Compound  Symmetry  Case  Theory  Remark  ρab (phonon-limited, 300 K) [uOhm cm]  Phonon contribution to the c-axis resistivity at 300 K [uOhm cm]  Total EPC strength λ  Mean free path of electrons at 300 K [nm]  experiment
AlGeY  P6̄2m, No. 189  -  r2SCAN  doubtful  151.9  97.26  0.571  3.838  -
CaMgZn2Al2  P-3m1  -  r2SCAN  -  14.95  22.59  0.417  10.32  -
AlB2-type B₂Zr  -  -  r2SCAN  -  4.862  5.921  0.126  46.86  resistivity = 9 μΩ cm, resistivity = 9.2 μΩ cm (298 K)
Ni2SnSb  P-6m2  +2.4% biaxial strain in the (0001) plane, other dimensions held  r2SCAN  -  6.857  17.36  0.280  12.36  -
InRu₃Ti₂  P4/mmm, No. 123  -  r2SCAN  -  11.01  14.89  0.215  13.52  -
Al₅CuW₂  P4/mmm, No. 123  -  r2SCAN  doubtful  27.78  13.49  0.094  33.93  -
HfRuTi₄  P4/mmm, No. 123  -  r2SCAN  -  34.90  85.02  0.716  2.713  -
NbNiP₂  P6₃/mmc, No. 194  -  r2SCAN  -  24.16  10.04  0.319  9.209  -
Hf2ZrAg  P4/mmm  -  r2SCAN  -  37.10  58.16  0.432  4.598  -
NbSi₄W  P4/nmm, No. 129  -  r2SCAN  -  13.05  64.47  0.214  13.81  -
CIn₂NSc₄  P3̄m1, No. 164  -  r2SCAN  -  18.59  857.0  0.373  7.714  -
Rh₆TaW  P6̄m2, No. 187  -  r2SCAN  -  15.57  14.18  0.323  9.059  -
GaNb₂  I4/mmm, No. 139  -  PBEsol  -  63.45  25.73  0.585  2.567  -
Ag₅Cu  P3̄m1, No. 164  -  r2SCAN  -  2.912  3.194  0.233  30.28  -
Ti3Ta3Al2C4  P3m1  -  r2SCAN  -  25.54  108.8  0.293  7.423  -
IrMo₂Rh  P4/mmm, No. 123  -  r2SCAN  -  7.444  7.073  0.374  12.51  -